Computed values

| Compound | Space group | System | Functional | Remark | Result |
|---|---|---|---|---|---|
| ordered In₀.₂₅Al₀.₇₅As₀.₂₅P₀.₂₅Sb₀.₅ | Pmm2 | - | GGA-PBE | - | volume 27 Å³ per atom |
| ZrP2 | Pnma | (010) surface, 3.5 Å film | GGA-PBE | - | surface energy γ 1.0 J m-2 |
| Co2Ta3Nb3S12 | P321 | - | GGA-PBE | doubtful: it includes the strain energy of another functional's geometry | ΔHf -1.0 eV per atom |
| TiTaAgAl₃(010) surface | Amm2 | thickness t = 6.0 Å | PET-MAD-S 1.6 (machine-learned potential) | - | surface energy γ 2.0 J m-2 |
| Hg3ZnTe4 | P-43m | Sb substituting for Te, 1 in 16 | LDA | doubtful: it includes the strain energy of another functional's geometry | energy of substitution 0.9 eV |
| IrNiSi4 | R-3m | - | GGA-PBEsol | - | density of states N(E) averaged over approximately EF ± 0.4 eV 0.236 states/eV per atom |
| LiY₃S₃Te₂ | P6̄2m | - | LDA | - | directional harmonic mean hole mass ⟨1/mh*⟩⁻¹ 0.575 m₀ |
| ordered PbZr₀.₅Ti₀.₅O₃ | P4mm | Nb-on-Zr substitution (Nb_Zr), substitution level 1/4 | GGA-PBEsol | doubtful | total spin moment per cell 0.001 Bohr magnetons; largest single-site spin moment (m_max) 0.001 Bohr magnetons |